DFT results

the reaction Rh(acac)(cod)* → Rh(cyclo[CH2CH2CHCHCH2CHCHCH])(acac)* + H* on Rh(111) precovered with 10.2 Si per nm² (1.57 nm² cell, acac: acetylacetonate, cod: 1,5-cyclooctadiene) was studied in RPBE//rev-vdW-DF2 (remark: the barrier may be far too high, as the path may not begin at the reactant's lowest pose; the surface itself rearranges; only an estimate, as no saddle converged), where its E_a,app (from the gas-phase reactant) equals 0.15 eV. C2H2* → 2 CH* on Si-precovered Ir(111) (16.5 Si/nm²) (surface cell area 1.03 nm²) was studied in r2SCAN+rVV10//rev-vdW-DF2 (remark: the same calculation in rev-vdW-DF2 missed its lab check on clean surfaces' barriers; the layer has a lower arrangement that the search missed; the surface itself rearranges; the layer is metastable), where its E_a,app (from the gas-phase reactant) equals -1.81 eV. the reaction MoH2Cp2* → MoHCp2* + H* on Mo(110) precovered with 1.1 (Cp) per nm² (1.75 nm² cell) was studied in optB88-vdW//rev-vdW-DF2 (remark: the same calculation in rev-vdW-DF2 missed its lab check on clean surfaces' barriers; the barrier may be far too high, as the path may not begin at the reactant's lowest pose; only an estimate, as no saddle converged), where its E_a,app (from the gas-phase reactant) equals -3.79 eV. the reaction Cu(dmap)2* → Cu(CH3N(CH3)CH2C(CH3)O)(dmap)* + H* on Al-terminated θ-CuAl2(001) precovered with 15.9 Al per nm² (1.83 nm² cell, dmap: 1-dimethylamino-2-propoxide) was studied in rev-vdW-DF2 (remark: this method missed its lab check on clean surfaces' barriers), where its E_a,app (from the gas-phase reactant) equals -2.83 eV and its ΔΔE_TS (covered − clean, each vs. gas phase) equals 0.51 eV.